With r²SCAN+rVV10, we obtain for Bi2Ge3O9 [P63/m] a density of 6.31 g cm⁻³, a signed distance to the hull of all other phases (positive above) of 36 meV per atom and a cohesion energy of 4.76 eV per atom.
Calculations on Al3BN4 [Pmn2_1, no. 31] with r2SCAN yield a density of 3.35 g cm⁻³, a signed distance to the hull of all other phases (positive above) of 172 meV per atom and a cohesion energy of 5.91 eV per atom.
With r2SCAN, we obtain for Bi2Hf24Zr11Ge11O96 [Imm2, no. 44] a density of 8.41 g cm⁻³, a signed distance to the hull of all other phases (positive above) of 27 meV per atom and a cohesion energy of 6.92 eV per atom.
With r2SCAN, we obtain for MnPd12Au8In3 [P3m1, no. 156] a density of 13.76 g cm⁻³, a signed distance to the hull of all other phases (positive above) of 51 meV per atom, a cohesion energy of 3.93 eV per atom and an electronic density of states at the Fermi level N(E_F) of 0.52 per eV per atom.